First-principles data

1. Ta vacancy in a stack of monoclinic HfO2(001) between TaC(001) electrodes, interface 1, first electrode layer from the oxide, 5 carbon and 1 oxygen neighbours, N = 7.5×10¹³ cm⁻²: LAK (remark: one site in one model; only its sign was checked against measurements) change in n-type Schottky barrier height, ΔSBH_n (positive with rising EWF) 0.16 eV
2. cubic Laves phase LaAl₂ (Fd3̄m), geometry optimized at the r²SCAN level: LAK ρλ at constant λ 16.8 ×10⁻¹⁶ Ω m²
3. a-HfO₂ (6.7 OH/nm²), inhibitor layer of pyrrole (bound by pyrrole + OH* → C4H4N* + H2O), 1.19 nm² of surface per supercell: ωB97M-V//r²SCAN+rVV10 (remark: r2SCAN+rVV10 missed its lab check on layers' densities and losses; one patch of a glass that a learned potential made; the full layer is unfavourable at 200 °C and 100 Pa) coverage-dependent reaction energy per added molecule (2.5 to 3.3 molecules per nm²) 0.50 eV, coverage-dependent reaction energy per added molecule (3.3 to 4.2 molecules per nm²) 1.23 eV
4. gaseous SiBr2, N₂ bath gas at 100 Pa, reactant at 10 Pa: unimolecular rate theory on r²SCAN-D4//PBE0-D3(BJ) (remark: the same calculation in ωB97M-V missed its lab check on main-group rates) upper-limit log10 k_tot (k_tot in s⁻¹), single-step unimolecular dissociation, all channels, 100 °C -40.1, upper-limit log10 k_tot (k_tot in s⁻¹), single-step unimolecular dissociation, all channels, 200 °C -29.6, upper-limit log10 k_tot (k_tot in s⁻¹), single-step unimolecular dissociation, all channels, 300 °C -22.8, upper-limit log10 k_tot (k_tot in s⁻¹), single-step unimolecular dissociation, all channels, 400 °C -18.1
5. loss of one F atom from adsorbed AlClF₂ to the Al/Ni-terminated NiAl(110) surface, leaving AlClF* and F*: harmonic transition-state theory on rev-vdW-DF2 (remark: this method missed its lab check on barriers) log10 of the forward rate coefficient in s⁻¹ at 200 °C 5.2, log10 of the forward rate coefficient in s⁻¹ at 300 °C 6.6, log10 of the forward rate coefficient in s⁻¹ at 400 °C 7.6, log10 of the backward rate constant in site⁻¹ s⁻¹ at 300 °C and unit coverages 11.5, log10 γ at 300 °C, γ = reaction probability per gas-surface collision 0.0
6. gas-phase dissociative ionization e⁻ + InMe(NH2)2 → In(NH2)2⁺ + CH3 + 2 e⁻: B2GP-PLYP-D3(BJ)//ωB97X-D3(BJ) (remark: not checked against measurements) E_th (thermochemical, 0 K) 9.33 eV
7. wurtzite AlN with Gd on 8.33% of the cation sites, (0001) film at -1% biaxial strain, one quasi-random Al44Gd4N48 cell, single domain: DFT-r2SCAN (remark: not checked against measurements) elastic modulus C11 368 GPa, elastic modulus C12 149 GPa, elastic modulus C13 115 GPa, elastic modulus C33 356 GPa, elastic modulus C44 102 GPa
8. otherwise H-covered 4H-SiC(000-1) with bilayer steps, band of the Si-H stretch of SiH3 bonded to Si (the higher in wavenumber of 2 such; one mode per cell) at the reacting site after the step SiH4(g) → SiH3* + H* (at an atom of a step's edge and the lower terrace's nearest (bare Si and bare C); with very narrow terraces), 2.6 nm² cell: DFT-PBEsol (remark: not checked against measurements; the product may have lower forms; rough, from few k-points) I_IR per cell (in-plane, x + y) 180 km/mol
9. amorphous In-Zn oxide (In:Zn = 2:1), In atom (bonded to 5 O; to 6 O without the defect; 2.64 Å from the defect) at an O vacancy (charge +2; the missing O was bonded to 3 In; nearest metals In at 2.2 Å, In at 2.4 Å, In at 2.6 Å, In at 3.2 Å and Zn at 3.3 Å): DFT-r2SCAN (remark: such values missed their lab check, which had only other elements; a learned potential made the glass; the sign means little, as η is near 1) ¹¹⁵In NQCC (C_Q) -197 MHz, EFG tensor asymmetry 0.92
10. clean Mo(110), reaction SiH3(NiPr2) → SiH2(NiPr2)* + H* (SiH3(NiPr2) = (diisopropylamino)silane) at a full inhibitor layer of butanethiol (bound by BuSH → C4H9S* + ½ H2; 5.9 per nm²), less one molecule per cell,, 1.54 nm² slab cell, gas phase at 10 Pa: transition-state theory on r²SCAN+rVV10 (remark: not checked against measurements; from a constrained structure, not a true saddle; the top may be a constrained point on the way into the layer; with estimated vibrations) Arrhenius activation energy E_a with the adsorbed state as initial state, T = 250 °C 1.14 eV, log10 of the prefactor of the reaction from the adsorbed state in s⁻¹ at 250 °C 12.1, log10 of the forward rate constant from the adsorbed state (s⁻¹) at 250 °C 1.0, log10 of the reactive uptake coefficient at 250 °C -13.9
11. an interstitial O2 molecule in amorphous InGaZnO4, at a site beside a void where it rests at charge 0 as a triplet O2 molecule, with O bonded to no metal, and O bonded to no metal: DD-PBE0 (remark: a learned potential made the glass; not checked against measurements, and a related check on crystals missed; one site in one model; includes a lasting rearrangement of the glass) correlation energy U 0.00 eV
12. freestanding (112)-oriented tetragonal ZrO₂ (P42/nmc) thin film with a thickness of 4 cation layers, 3.6 x 3.6 x 5.2 Å reference cell for hkl, uncovered surfaces: r²SCAN+rVV10 (remark: not checked against measurements; the film left that phase as it relaxed, and what it became depends on the search) excess stress per surface in the direction of the 5.08 Å cell edge (positive values tensile) -6.36 N/m, half the slab's total excess 2D stress perpendicular to the 5.08 Å lattice vector (tensile positive) 7.46 N/m, abs. excess shear stress (per face, along the 5.08 Å cell axis) 0.03 N/m
13. ZnO (P63mc), I2 stacking fault on (0001), with 10×10²⁰ free holes per cm³: PBEsol on r²SCAN geometries (remark: not checked against measurements) planar fault energy 52.6 mJ/m²
14. a-SiO₂ (4.1 OH/nm²), reaction O-H* + SiH2(NEt2)2 → O-SiH(NEt2)2* + H2 (SiH2(NEt2)2 = bis(diethylamino)silane), 1.45 nm² of surface per supercell: r²SCAN+rVV10 (remark: this method missed its lab check on barriers; one patch of a glass that a learned potential made; the slab has a lower form) E_TS relative to the separated reactants 0.21 eV
15. the gas-phase dissociation WCl6 → WCl5 + Cl: PBE0-D3(BJ)//ωB97X-D3(BJ) (remark: not checked against measurements) bond dissociation energy at 0 K 2.18 eV
16. unpassivated (111)-oriented CoSi₂ with a terminal Si-Co-Si trilayer, HfCl4 adsorbed, 1.10 nm² of surface per supercell: transition-state theory on rev-vdW-DF2//r²SCAN+rVV10 (remark: not checked against measurements) molecular desorption activation energy from the local Arrhenius slope at 250 °C 0.67 eV, log10(k_des/s⁻¹) for molecular desorption at 150 °C 8.9, log10(k_des/s⁻¹) for molecular desorption at 250 °C 10.5, log10(k_des/s⁻¹) for molecular desorption at 350 °C 11.5, log10(k_des/s⁻¹) for molecular desorption at 450 °C 12.2